compound, case, functional, remark, log10 of the ZPE-corrected forward rate constant in s⁻¹ at 125 °C, log10 of the ZPE-corrected forward rate constant in s⁻¹ at 400 °C, log10 of the ZPE-corrected reverse rate constant in s⁻¹ at 125 °C, log10 of the ZPE-corrected reverse rate constant in s⁻¹ at 400 °C
regular silicon-silicon bond close to the Si(001)/nitrided SiO2 interface, "1.2 Å into the Si from interface 1, total charge 0, reaction: Si-Si + NH3 → Si-NH2 + H-Si", HISS + transition-state theory with a kT/h prefactor, one path at one site in one model; not checked against measurements, -14.3, -2.9, -6.7, 1.5